## MgCu$_2$Zn$_{10}$ (P$\bar{1}$, No. 2), Au$_\text{Cu}$ defect (site 2 of 2), 1 in 4
DFT (LDA) results
remark: doubtful: it includes the strain energy of another functional's geometry
substitution energy: 0.0 eV

## Ba$_2$MgGa$_4$Al$_3$ (C222, No. 21), Pb$_\text{Ga}$ defect (site 3 of 3), 1 in 12
DFT (LDA) results
average DOS within approximately ±0.4 eV of the Fermi level: 0.312 states/eV per atom

## Ga$_3$Al$_3$N$_5$P (Cm, No. 8), V$_\text{Ga}^{0}$ defect (site 3 of 3), 36-atom cell
DFT-PBEsol results
average DOS within approximately ±0.4 eV of the Fermi level: 0.240 states/eV per atom

## NaYTl$_2$Cl$_6$ (R$\bar{3}$, No. 148), (11$\bar{2}$0) facet, 11.3 Å film
SOGGA results
VBM depth below vacuum: 6.8 eV

## La$_2$IrSn$_8$ (Cmmm, No. 65), Al$_\text{Sn}$ defect (site 2 of 3), 1 in 24
BEEF-vdW results
average DOS within approximately ±0.4 eV of the Fermi level: 0.434 states/eV per atom

## Sc$_2$CuGe$_2$ (C2/m, No. 12), (010) facet, 4.0 Å film
DFT-r2SCAN results
work function: 3.8 eV

## Mo$_4$GaGeC$_2$ (P$\bar{6}$m2, No. 187), Si$_\text{Ge}$ defect, 1 in 4
HSEsol results
average DOS within approximately ±0.4 eV of the Fermi level: 0.433 states/eV per atom

## ScHf$_2$Al$_9$ (P4/mmm, No. 123), Ga$_\text{Al}$ defect (site 4 of 4), 1 in 36
r2SCAN+SOC results
remark: doubtful: it includes the strain energy of another functional's geometry
substitution energy: 0.0 eV